Simulation summary

## Ta6O13 (space group C2/m), +2.4% biaxial strain in the (001) plane, other dimensions held
PBEsol results
density of states within about 0.4 eV of the Fermi level: 0.285 states/eV per atom
energy relative to the unstrained cell: 21.46 meV/atom
mean in-plane stress, positive in tension: 10.03 GPa

## trigonal Ca5Cr5O14 (space group P-3m1)
PBE+U results
largest spin moment on one atom: 2.830 μB

## Li2ZnTaO4 (space group P-6m2)
r2SCAN results
remark: doubtful: it includes the strain energy of another functional's geometry
formation energy: -2.25 eV per atom

## tetragonal Hf2O6PbSr (space group I4mm)
PBE results
density: 8.640 g/cm³
mean distance to the nearest neighbour: 2.172 Å
lattice constant a: 5.858 Å
lattice constant c: 8.376 Å
mean distance from the Hf site to its 5 nearest neighbours: 2.066 Å

## monoclinic ordered Zr0.75Hf0.25O2 (space group C2/c)
PBE results
remark: doubtful: it includes the strain energy of another functional's geometry
energy relative to the P-4m2 order: 0.063 meV/atom

## monoclinic Al4As5Ga3P2 (space group Cm), ε_biax = -3% in the (010) plane
PET-OMat-S (machine-learned potential) results
volume: 21.9 Å³ per atom

## tetragonal BaCaO4Ti (space group I4mm), ε_biax = +1.6% in the (100) plane
rigid-ion Morse (force field) results
volume: 14.2 Å³ per atom

## rhombohedral AlB5N6 (space group R32)
revPBE+D3(BJ) results
mean electron effective mass: 0.99 electron masses

## tetragonal Si3SrZn (space group I4mm)
PET-MAD-S 1.6 (machine-learned potential) results
lowest optical phonon at the zone centre (negative if imaginary): 96.45 cm⁻¹

## monoclinic As3NbPTa3 (space group C2), ε_biax = +1.6% in the (001) plane
PBE results
longest distance from As to its first shell of neighbours: 2.690 Å
strain normal to the (001) plane: -0.641 %

## Mg3CTe (space group Pm-3m), +2.4% biaxial strain in the (001) plane, other dimensions held
PBEsol results
lowest optical phonon at the zone centre (negative if imaginary): 100.2 cm⁻¹

## orthorhombic ordered Si0.5Ge0.5 (space group Pmma), -2.4% strain along [001], no Poisson relaxation
GFN1-xTB (tight binding) results
lowest optical phonon at the zone centre (negative if imaginary): 71.47 cm⁻¹